DFT results

Task: estimate the PBE+U result for tetragonal Sr2HfMnO6 (space group No. 123) (remark: not the ground state; doubtful).
Answer: electronic DOS in a window of about ±0.2 eV centered on the Fermi energy 0.262 states/eV per atom and spin polarization near EF 13.80 %

Task: estimate the PBE+rVV10L result for trigonal TaSnS3Se (space group No. 156).
Answer: electronic DOS in a window of about ±0.2 eV centered on the Fermi energy 0.338 states/eV per atom